transition-state theory on rev-vdW-DF2//r²SCAN+rVV10 run on clean (110) surface of tungsten, reaction Ru(tmm)(CO)3 → Ru(tmm)(CO)2* + CO* (Ru(tmm)(CO)3 = tricarbonyl(trimethylenemethane)ruthenium) at a full inhibitor layer of (dimethylamino)trimethylsilane (bound by SiMe3(NMe2) → SiC5H14N* + ½ H2; 2.0 per nm²), 1.48 nm² supercell, gas pressure 10 Pa (remark: not checked against measurements; from a constrained structure, not a true saddle; the inhibitors move aside, over an unknown barrier; the rate leaves out the wait in a deeper state, so may be far too fast; the top may be a constrained point on the way into the layer; with estimated vibrations) finished: log10 of the forward rate constant from the adsorbed state (s⁻¹) at 250 °C = -3.8
transition-state theory on optB88-vdW//r²SCAN+rVV10 run on SiOCH, modeled as methylated amorphous SiO₂ with 2.8 Si-CH₃ and 1.4 OH per nm², reaction pyrrole → NC4H4* + H* (by N-H scission, opening one of the surface's Si-O bonds), 1.45 nm² supercell, gas pressure 10 Pa (remark: r2SCAN+rVV10 missed its lab check on sticking probabilities; one patch of a glass that a learned potential made; the slab may have a lower form; with estimated vibrations) finished: log10 of the forward rate constant from the adsorbed state (s⁻¹) at 250 °C = -7.6
transition-state theory on HSE06-D3(BJ)//r²SCAN+rVV10 run on amorphous HfO₂ surface bearing 6.7 OH groups per nm², reaction O-[C4H12NSi]* + Hf(NEtMe)4 → O-Hf(NEtMe)3* + [C4H12NSi]NEtMe (Hf(NEtMe)4 = tetrakis(ethylmethylamido)hafnium) at a full inhibitor layer of bis(dimethylamino)dimethylsilane (bound by SiMe2(NMe2)2 + H* → SiC4H12N* + C2H7N; 1.7 per nm²), less one molecule per cell,, 1.19 nm² supercell, gas pressure 10 Pa (remark: not checked against measurements; crowded by its periodic images; from a constrained structure, not a true saddle; one patch of a glass that a learned potential made; with estimated vibrations) finished: log10 of the forward rate constant from the adsorbed state (s⁻¹) at 250 °C = -4.4
transition-state theory on optB88-vdW//r²SCAN+rVV10 run on bare Cu(111), reaction HfCp(NMe2)3 → Hf(C5H5)(NMe2)2* + NMe2* (HfCp(NMe2)3 = (cyclopentadienyl)tris(dimethylamido)hafnium) at a full inhibitor layer of CF3COOH (bound by CF3COOH → C2O2F3* + ½ H2; 6.1 per nm²), less one molecule per cell,, 1.48 nm² cell, gas at 10 Pa (remark: not checked against measurements; a surface atom is drawn up, over an unknown barrier; from a constrained structure, not a true saddle; the adsorbed precursor is ionized, so this holds only at about one per cell; the inhibitors move aside, over an unknown barrier; with estimated vibrations) finished: log10 of the forward rate constant from the adsorbed state (s⁻¹) at 250 °C = -3.5